Simulation summary

[WC] SnSi7C8 in #156: harmonic mean of the directional hole effective masses = 0.615 m_0
[PBEsol+D3(BJ)] LiCuO in #139, [110], [001] shear strain component = +1.12%: harmonic mean of the directional hole effective masses = 2.545 m_0, E_strain = 0.106 meV atom⁻¹, shear stress component = 0.270 GPa
[SCAN] YNbO4 in #115, under an applied pressure of 20 GPa: harmonic mean of the directional hole effective masses = 1.183 m_0
[r2SCAN] InGaAl3N5 in #160, +2% (0001) biaxial strain: harmonic mean of the directional hole effective masses = 0.716 m_0
[PBEsol] rutile TiO2 in P42/mnm, +1.5% shear strain between [001] and [100]: harmonic mean of the directional hole effective masses = 2.917 m_0, E_strain = 0.858 meV atom⁻¹, shear stress component = 1.780 GPa; vs experiment: unstrained TiO2 (anatase, I41/amd): hole mass 0.8 m_e
[PBE] InAlO3 in #194: harmonic mean of the directional hole effective masses = 1.479 m_0
[MS2] Al3P2As in #156: harmonic mean of the directional hole effective masses = 0.355 m_0
[AM05] BaCaTi2O6 in #44: harmonic mean of the directional hole effective masses = 1.447 m_0
[PBE] CrO3 in #40 (remark: doubtful): harmonic mean of the directional hole effective masses = 2.580 m_0
[PBE] Pb2TiSnO6 in P4/mmm (remark: doubtful): harmonic mean of the directional hole effective masses = 0.528 m_0
[r2SCAN] LaSO in #64, -0.75% strain applied along the [100] axis (remark: doubtful): harmonic mean of the directional hole effective masses = 0.942 m_0
[PBEsol] BaF2 in Pnma, on the lattice of PbF2 (remark: doubtful): harmonic mean of the directional hole effective masses = 2.018 m_0
[PBEsol] WMoS2Se2 in P-3m1, -1% uniaxial strain along [1-100]: harmonic mean of the directional hole effective masses = 1.140 m_0
[vdW-DF-C09] TaSbO5 in #6: harmonic mean of the directional hole effective masses = 1.868 m_0
[PBEsol] HfZr2O6 in #164: harmonic mean of the directional hole effective masses = 0.703 m_0
[mBJ] Ca2LaTaO6 in Pmm2, at 2 GPa (remark: doubtful): harmonic mean of the directional hole effective masses = 3.876 m_0
[WC] Sc4In3N7 in R3m: harmonic mean of the directional hole effective masses = 0.426 m_0
[PBEsol] orthorhombic La2Ti2O7 in #36, [010], [100] shear strain component = +1.2% (remark: doubtful): harmonic mean of the directional hole effective masses = 3.890 m_0
[GLLB-SC] YScGa4N6 in #8: harmonic mean of the directional hole effective masses = 1.558 m_0
[r2SCAN+rVV10] ZnSnO2 in P4mm, at 4 GPa: harmonic mean of the directional hole effective masses = 0.506 m_0
[GLLB-SC] MoSeTe in P-6m2: harmonic mean of the directional hole effective masses = 0.895 m_0
[r2SCAN] SnGeO4 in Pnc2, +3% biaxial strain in the (001) plane, other dimensions held (remark: doubtful): harmonic mean of the directional hole effective masses = 1.999 m_0
[PBEsol] Sb4Se5S, sheet, +1.6% in-plane uniaxial strain perpendicular to the shortest lattice vector: harmonic mean of the directional hole effective masses = 0.733 m_0, E_strain = 0.494 meV atom⁻¹, uniaxial stress as force per unit width (positive for tension) = 0.392 N/m
[PBE] GaAlO3 in #8: harmonic mean of the directional hole effective masses = 3.617 m_0
[LDA] Mg2ZrSiO6 in #25 (remark: doubtful): harmonic mean of the directional hole effective masses = 1.562 m_0
[LDA] KBiF4 in R-3m (remark: doubtful): harmonic mean of the directional hole effective masses = 4.427 m_0
[PBEsol] InS, sheet, -1.5% uniaxial strain in its plane, at right angles to a shortest lattice vector (remark: doubtful): harmonic mean of the directional hole effective masses = 4.185 m_0
[PBEsol] Na2PtH4 in I4/mmm, +3% biaxial strain in the (100) plane, other dimensions held (remark: doubtful): harmonic mean of the directional hole effective masses = 2.283 m_0
[r2SCAN+D3(BJ)-ATM] In5ScN6 in #157, fixed In5AlN6 cell: harmonic mean of the directional hole effective masses = 0.443 m_0
[r2SCAN] HfZr3O8 in #65, fixed HfSn3O8 cell: harmonic mean of the directional hole effective masses = 1.869 m_0
[r2SCAN] Ba2ZrTiO6 in #123 (remark: doubtful): harmonic mean of the directional hole effective masses = 1.353 m_0
[PBEsol] Ge5Si11 in #6, -0.5% (001) biaxial strain: harmonic mean of the directional hole effective masses = 0.169 m_0, E_strain = 0.659 meV atom⁻¹, average in-plane stress (σ_xx + σ_yy)/2 (tensile > 0) = -1.008 GPa